Computed values

Within rev-vdW-DF2, MoO₂I₂* → MoOI₂* + O* on Mo(110) already carrying 10.7 × 10¹⁴ H adatoms/cm² (periodic surface cell of 1.12 square nanometres) (remark: this method missed its lab check on clean surfaces' barriers) is found to have an ETS relative to the gas-phase reactant of -4.31 eV and a change in apparent activation energy relative to the clean surface, both measured from the gas phase of 1.55 eV.